DFT results

We ran LAK on r2SCAN geometries on an O atom (bonded to 3 In at 2.03 to 2.13 Å) in In-Ga-Zn oxide (amorphous, 4:1:1 metal atomic ratio) (pristine structure from quench run 1) (remark: such values missed their lab check; a learned potential made the glass) and found that its C_Q (e²qQ/h) of ¹⁷O is 4.15 MHz.